Calculated properties

Crystal & Space group & System & Functional & Remark & Result \\
\hline
MgV2S4 & Pnnm & on the lattice of MgNb2S4 & DFT-r2SCAN & doubtful: the gap is so narrow that the bands may be inverted & hole eff. mass (directional harmonic avg.) 0.993 m_0 \\
MgBe₃Se₄ & #215 & under biaxial strain of +3% in the (001) plane, other dimensions fixed & DFT-PBEsol & - & computed bandgap 2.5 eV \\